At the PBEsol+DMFT level, MgMoRuIr intermetallic (#216) shows a calculated band gap of 0.00 eV.

At the SOGGA11-X level, the strontium silver oxide SrAgO$_{2}$ (#12) shows a calculated smallest direct gap of 3.432 eV.

At the DFT (r2SCAN) level, the titanium gold indium carbide Ti$_{4}$AuInC$_{2}$ (#187) (remark: doubtful) shows a phonon-limited resistivity at 300 K of 61.3 μΩ cm.

According to rVV10, Ti$_{3}$SeS$_{5}$ (#146) has a density of states within about 0.2 eV of the Fermi level of 0.171 states/eV per atom.

According to DFT (r2SCAN), the copper aluminum silicide Cu$_{2}$AlSi$_{2}$ (#164) has a density of 4.791 g/cm³, a mean distance to the nearest neighbour of 2.395 Å, a lattice constant a of 3.966 Å, a lattice constant c of 5.349 Å and a mean distance from the Cu site to its 8 nearest neighbours of 2.519 Å.

According to hybrid DFT (HSE06), Ag$_{2}$SiTe$_{3}$ (#15) has a volume of 32.0 Å³/atom.

At the DFT (PBEsol) level, MgPb$_{2}$SSe$_{2}$ (#44) (+1.5% uniaxial strain along [100], other dimensions held) shows an energy relative to the unstrained cell of 1.728 meV/atom and a uniaxial stress, positive in tension of 1.463 GPa.

At the DFT (PBEsol) level, Al$_{4}$AgZnAu$_{4}$Sr$_{2}$ (#12) shows a lowest optical phonon at the zone centre (negative if imaginary) of 43.97 cm⁻¹.

According to GW (G0W0@r²SCAN), the rubidium tantalum fluoride RbTaF$_{6}$ (#225) (+2% uniaxial strain along [111]) has a calculated smallest direct gap of 11.42 eV.

At the DFT (r2SCAN) level, the aluminum tin oxide AlSnO$_{3}$ (#162) shows a lowest optical phonon at the zone centre (negative if imaginary) of 144.2 cm⁻¹, a mean lattice thermal conductivity at 300 K of 22.32 W/(m K), a lattice thermal conductivity across the c axis at 300 K of 25.26 W/(m K), a lattice thermal conductivity along the c axis at 300 K of 16.44 W/(m K) and a mean lattice thermal conductivity at 300 K with a single isotope of each element of 22.81 W/(m K).

According to DFT (PBEsol), Cd2AuAg6Zn3 (C2/m) has a density of states within about 0.4 eV of the Fermi level of 0.271 states/eV per atom, a highest zone-centre vibration of the computed cell of 183.6 cm⁻¹ and an energy of mixing from AuAg2Zn and CdAg2Zn in the P4/mmm structure of 4.500 meV/atom.

According to DFT (PBEsol), LuScTi$_{4}$Co$_{6}$ intermetallic (#139) has a lowest optical phonon at the zone centre (negative if imaginary) of 80.63 cm⁻¹.